crystal & space group & system & functional & remark & result \\
\hline
amorphous In-Ga oxide (In:Ga = 3:1) & - & O atom (bonded to 2 In and 1 Ga at 1.83 to 2.15 Å), defect-free, quenched sample 5 & HSE06 on r2SCAN geometries & such values missed their lab check; a learned potential made the glass & ¹⁷O quadrupolar coupling constant C_Q 5.65 MHz \\
bixbyite In$_2$O$_3$ & - & gold replacing indium (Au$_{\mathrm{In}}$), In site with O coordination number 6 and average bond distance 2.19 Å, supercell moment 1 μB for charge +1, 0 μB for charge 0, metastable atomic arrangement for charge +1 & HSE06 & one charge is never the lowest (negative U); the host also self-traps holes; such energies were too low in their lab check & vertical luminescence energy for valence-band hole capture, initial defect charge 0 0.25 eV; vertical excitation energy from the VBM to the defect level, initial charge state +1 2.16 eV \\
amorphous 1:3:6 indium-gallium-zinc oxide & - & Zn atom (bonded to 5 O at 1.93 to 2.45 Å), quenched structure 8, no defects & r2SCAN & such values missed their lab check; a learned potential made the glass & C_Q(⁶⁷Zn) 22.3 MHz; quadrupolar asymmetry 0.73 \\
a 4-atom Bi cluster on bare GaN(10-10) & - & unreacted with the surface & HSE06+D3(BJ)//r2SCAN+rVV10 & the same calculation in r2SCAN+rVV10 missed its lab check & energy difference between heaped or upright and flat-lying structures (former minus latter) 1.16 eV \\
bilayer of PtSSe (S-Pt-Se from the bottom) in AbC CbA stacking & - & stacking written from the bottom layer up, anion sites capitalized & rev-vdW-DF2 & not checked against measurements; sensitive to the choice of valence shells & total energy relative to the AbC AcB stacking 112.87 meV per unit cell; interlayer separation measured between the facing planes of atoms 3.686 Å \\
(101) surface of α-cristobalite SiO$_2$ with 4.9 Q³ silanols/nm² & - & band of the O-H stretch of hydrogen-bonded OH bonded to Si (the lower in wavenumber of 2 such; one mode per cell) at the reacting site after the step O-SiMe3* + ZrCp(NMe2)3 → O-Zr(C5H5)(NMe2)2* + SiMe3(NMe2) (earlier: SiMe3(NMe2) binds at O-H and loses NMe2 as HNMe2), lateral cell size 1.6 nm² & rev-vdW-DF2 & not checked against measurements; the product may have lower forms & per-cell infrared absorption intensity for light polarized normal to the surface 930 km/mol \\
amorphous In-Ga-Zn oxide (In:Ga:Zn = 3:2:1) & - & O atom (neighbours Ga at 1.85 Å (which has 4 O), Zn at 1.89 Å (4 O), In at 2.17 Å (6 O)), defect-free, quenched sample 6, 1 eV broadening, energy scale calibrated to ZnO's measured peak & LAK with a full core hole on r2SCAN geometries & not checked against measurements; a learned potential made the glass & O K-edge absorption cross section at the 1st of 2 peaks 1.22 Mb; maximum cross-section σ$_{max}$ of O K-edge absorption peak 2 of 2 0.52 Mb \\
BN & F$\bar{4}$3m & vacancy–sulfur defect pair (V$_{\mathrm{N}}$–S$_{\mathrm{N}}$), charge +1, spin 1/2, about Cs symmetry, nucleus: S with 4 B at 1.79 to 1.87 Å, part of the defect, 2.95 Å from the atom with the most spin & DD-PBE0 on HSE06 geometries & a lower, rearranged state exists & ³³S quadrupolar coupling constant C$_Q$ -3.93 MHz; Voronoi spin population of the atom 0.017 electrons \\
V_As defect in the vicinity of the interface between Al$_2$O$_3$ and the In-terminated (001) surface of InAs & - & 2.0 Å from interface 1 into the InAs, whose upper (001) face is cation-terminated and abuts Al$_2$O$_3$ & HISS & one site in one model; shallow levels aren't counted; a nearby site is lower; a lower state of another sort isn't counted; includes a wider rearrangement of the stack; the defect moves or rebonds away from this site & stable charge state q at E$_F$ = E$_V$ (InAs) 3 e; q (E$_F$ at InAs CBM) 1 e \\
wurtzite-phase Al$_{0.67}$Sc$_{0.33}$N (0001) layer between two grounded Ti-terminated TiN (111) contacts & - & 8 cation planes thick, ordered alloy with zigzag chains of the rarer cation, rock-salt TiN strained to fit the film, abrupt single-domain model, with Sc in place of all the outermost cations at its top interface, polarized away from the top interface & r2SCAN+rVV10 & not checked against measurements; the electrode is strained by up to 5.6%; carriers spilled into the film in r2SCAN+rVV10, so barriers and fields reflect a pinned band edge, not the interface & out-of-plane internal field E$_{int}$ in the film (positive if parallel to the polarization) 14.4 MV/cm \\
reaction NiI* → Ni* + I* on Ni/Si-terminated NiSi(010) (axes b < a < c) & - & - & RPBE//rev-vdW-DF2 & this method puts whole depositions too far uphill & reaction energy relative to isolated adsorbed species, without coadsorbate interactions 0.21 eV \\
antipolar orthorhombic (Pbca) ZrO2 with La on 6.25% of the cation sites and Mo on 3.12% of the cation sites & - & stress-free, one quasi-random Zr29La2MoO64 cell & LDA & not checked against measurements & calculated VBM–CBM gap (counting any defect levels) 1.9 eV \\
a free-standing (-111) film of 6 cation layers cut from monoclinic (P21/c) Hf0.5Zr0.5O2 & - & Hf and Zr in alternate planes, bare, doped with 1 Zn for Hf and 1 O vacancy per 44 Å² cell, dopants in the second cation layer & r2SCAN on r2SCAN+rVV10 geometries & the same calculation in r2SCAN+rVV10 missed its lab check & E$_{seg}$, energy with the dopant at the segregated site minus that with it at the film center -0.424 eV per Zn \\
CH2CH2NCH2 adsorbed on Al-terminated Ni2Al3(10-11) & - & - & optB88-vdW//rev-vdW-DF2 & the same calculation in rev-vdW-DF2 missed its lab check & formation energy referenced to gas-phase CH$_4$, NH$_3$ and H$_2$ 1.51 eV \\
CH$_2$OH on Ru(0001) at an initial Cp coverage of 1.3 nm⁻² & - & simulation cell of 1.59 nm² in the surface plane & optB88-vdW//rev-vdW-DF2 & the same calculation in rev-vdW-DF2 missed its lab check on clean surfaces; the clean surface's cell may differ in width & adsorption energy relative to that on the clean surface (positive = destabilized) 0.04 eV \\
amorphous In-Ga-Zn oxide (In:Ga:Zn = 5:1:3) & - & O atom (bonded to 3 In and 1 Zn; 3.51 Å from the defect) at interstitial H (charge -1; as a hydroxyl; nearest metals Zn at 2.3 Å, Zn at 2.4 Å, In at 2.5 Å, Zn at 2.7 Å and Ga at 2.8 Å) & r2SCAN & not checked against measurements; a learned potential made the glass; the structure isn't a minimum in HSE06; it may ionize in a larger cell; metals trap two of the electrons, and in HSE06 such forms are almost never as stable as charge +1; includes a lasting rearrangement of the glass; without the cell's charged background, about 0.2 eV higher per unit of positive charge; with the core hole its sign may differ & O 1s XPS binding energy shift (initial-state approximation) referenced to the mean of all O sites in the defect-free film 0.14 eV; O 1s BE shift (initial state only, same atom, defective minus pristine) 0.00 eV \\
InAlP$_2$(P-4m2):Ge_P 1.56%, 3.4×10²⁰ cm⁻³ & - & ordered alloy supercell, periodic charge-neutral doping, pristine r2SCAN lattice constants & r2SCAN & not checked against measurements & mean lattice strain Δa/a on cell relaxation 0.081 %; lattice strain Δc/c₀ at zero stress 0.243 %; stress-free strain perpendicular to c -0.001 %; (Δa/a)/N$_{dopant}$ 2.37 Å3; calculated band gap change due to dopant-induced lattice strain alone -0.004 eV \\
InGaZnO$_4$ & P2/m & vacancy–vacancy defect pair (V$_{\mathrm{O}}$–V$_{\mathrm{O}}$), Ga and Zn ordered in rows, charge +1, spin 1/2, on the O site with 3 In and 1 Zn at a mean 2.12 Å and the O site with 3 In and 1 Zn at a mean 2.12 Å, about C2h symmetry, nucleus: O with 2 Ga at 1.90 to 1.91 Å and 1 Zn at 1.95 Å, 3.21 Å from the atom with the most spin, mean of 2 alike & DD-PBE0 on HSE06 geometries & this charge is never the stable one & Fermi contact hyperfine coupling a$_{iso}$ of ¹⁷O -23.6 MHz; anisotropic part b of the ¹⁷O hyperfine interaction (A∥ = a$_{iso}$ + 2b) -3.01 MHz; ¹⁷O quadrupole coupling constant 5.61 MHz; Voronoi spin population of the atom 0.024 electrons \\
clean Cu(111) & - & one impact of a neutral 25 eV F atom, normal incidence, impact parameters 0.71 Å and 1.90 Å to two topmost Cu atoms, T = 0 K & RPBE molecular dynamics & not checked against measurements; one trajectory, not a mean & residual broken-bond count in the slab 0.00 \\
amorphous 10:1:1 indium-gallium-zinc oxide & - & O atom (bonded to 4 In; 3.70 Å from the defect) at an O vacancy (charge +2; the missing O was bonded to 2 In and 1 Zn; nearest metals In at 2.4 Å, Zn at 2.5 Å, In at 2.6 Å, In at 3.3 Å and In at 3.6 Å) & LAK on r2SCAN geometries & such values missed their lab check; a learned potential made the glass; the structure isn't a minimum in HSE06; includes a lasting rearrangement of the glass & ¹⁷O quadrupolar coupling constant C_Q 2.68 MHz \\
H_i near the HfO$_2$/GaN(0001) interface & - & at 3.9 Å from interface 1 into amorphous HfO$_2$ (GaN (0001), Ga face, against HfO$_2$), q = +1: bonded to 1 O, q = -1: bonded to 3 Hf, E$_F$ at the VBM of GaN, relative to the isolated H$_2$ molecule & HISS & one site in one model; includes a wider rearrangement of the stack; not checked against measurements & E$_f$ (q = +1) -5.40 eV \\
ZrN & Fm$\bar{3}$m & palladium replacing zirconium (Pd$_{\mathrm{Zr}}$) & r2SCAN & - & net Bader charge of palladium 0.05 e; local magnetic moment on Pd 0 Bohr magnetons; relaxation volume 2.6 Å3; closest Pd-N contact 2.14 Å; closest Pd-Zr contact 2.70 Å \\
interstitial O in amorphous In-Ga-Zn oxide (In:Ga:Zn = 2:1:3) & - & at a site where it rests at charge 0 as a peroxide ion, with O bonded to Ga at 1.91 Å, In at 2.38 Å, and O bonded to Zn at 2.01 Å, Zn at 2.02 Å, Zn at 2.15 Å, Fermi level at the conduction band minimum, against ½O2 & HSE06 (relaxed in HSE06) & a learned potential made the glass; not checked against measurements, and a related check on crystals missed; one site in one model; includes a lasting rearrangement of the glass & E$_f$ (q = -2) -0.73 eV \\
hexagonal La$_2$O$_3$ & P$\bar{3}$m1 & strontium replacing lanthanum (Sr$_{\mathrm{La}}$), total spin moment of 2 μB in the +1 charge state and 1 μB in the 0 charge state & DD-r2SCAN & the same atoms are lower as another defect; such values missed their lab check & vertical photoluminescence energy for electron capture at charge +1 3.99 eV \\
elementary step SiCl$_3$I* → SiCl$_3$* + I* at the Co/Si-terminated (110) surface of CoSi$_2$ & - & - & rev-vdW-DF2 & - & d(Si–I) at the transition state for the bond being cleaved 2.61 Å; abs(ν$_{imag}$) at the TS, rigid slab 75 cm⁻¹; net QTAIM charge on the adsorbate in the transition state -0.14 e; ZPVE correction to the forward barrier height -0.02 eV \\
amorphous In-Zn oxide (In:Zn = 1:3) & - & In atom (with a share of the trapped electrons; neighbours O at 2.12, 2.23, 2.26, 2.26 and 2.45 Å; nearest metal In at 3.04 Å; 2.0 Å from the defect) at an O vacancy (charge 0; the missing O was bonded to 2 In and 2 Zn; nearest metals In at 1.5 Å, In at 2.0 Å, Zn at 2.5 Å, Zn at 2.9 Å and Zn at 3.0 Å) & LAK ΔSCF on r2SCAN geometries & not checked against measurements; a learned potential made the glass; includes a lasting rearrangement of the glass & ΔE$_B$(In 3d) with respect to the pristine-film In average -0.24 eV \\
monoclinic ZrO$_2$ & - & gold replacing zirconium (Au$_{\mathrm{Zr}}$), N↑ − N↓ equivalent to 1 μB at q = -2 and 0 μB at q = -3, higher-lying local minimum at q = -2 & HSE06 & it has rearranged away from the named sites; one vibration describes it poorly; the host also self-traps holes; such barriers missed their lab check, and real ones can be far lower & classical barrier for hole capture at charge state -3 (configuration-coordinate diagram) 1.12 eV; nonradiative hole capture barrier in the Marcus approximation, charge state -3 before capture 0.24 eV \\
beta-Ga$_2$O$_3$ & C2/m & magnesium–calcium defect pair (Mg$_{\mathrm{Ga}}$–Ca$_{\mathrm{Ga}}$), lowest formation energy configuration for each q & DD-r2SCAN & the pair may not be bound; the supercell may bias an open shell's anisotropy; not checked against measurements & dΔE_f/dε for (001) in-plane biaxial strain (positive in tension), q = -1, ε$_F$ = 0 at the VBM -326 meV/%; strain sensitivity of the charged-state formation energy at the VBM, q = -1, uniaxial tensile stress along [100], signed per unit tensile strain -71 meV/% \\
hydroxylated wurtzite ZnO(10$\bar{1}$0) with 3.0 on-top OH, 3.0 μ-OH and 3.0 H$_2$O per square nanometre & - & C atom (in C5H5Mg; bonded to H, 2 C and Mg; one of 5 alike) of the adsorbed product of the step O-H* + MgCp2 → O-Mg(C5H5)* + CpH, adsorbed at a surface density of 0.75 × 10¹⁴ per cm² & HSE06 ΔSCF on r2SCAN+rVV10 geometries & its lab check passed, but had no case like this; the product may have lower forms & C 1s core ionization energy (relative to the vacuum level of the surface with no adsorbate, calibrated using one experimental peak) 288.36 eV \\
[Al(C$_6$H$_{15}$NO$_3$)(H$_2$O)$_5$]³⁺(aq) & - & octahedral, singlet, ligand bound by 1 alcohol O, protonated at alcohol O ×2 and amine N; ligand, in any protonation state: triethanolamine & B3LYP-D4/C-PCM with no outer waters & - & highest harmonic vibrational frequency 3815 cm⁻¹ \\
C on O's site with added F near the interface of amorphous HfO2 on amorphous In2O3 & - & 6.4 Å into the amorphous In2O3 from interface 1 & r2SCAN & one site in one model; shallow levels aren't counted; includes a wider rearrangement of the stack; its depth differs with its charge & stable charge state across the a-In$_2$O$_3$ band gap 5 e \\
Ga dangling bond (backed by three N) with added NH2 near the interface of Al2SiO5 on GaN(0001) & - & 0.8 Å from the Al$_2$SiO$_5$/Ga-face GaN(0001) interface (interface 1), on the GaN side & HSE06 & one site in one model; the site was built around H, so may be tight; a lower structure may be missing; the passivant also bonds to other atoms; its depth differs with its charge; not checked against measurements & binding energy with respect to a gas-phase NH$_2$ radical, positive when bound, with charge q = 0 before and after 2.74 eV; binding energy (positive if bound) relative to a free NH$_2$ radical, Fermi level at mid-gap of GaN 1.42 eV; energy released on binding a free NH$_2$ radical, E$_F$ at the CBM of GaN 2.74 eV \\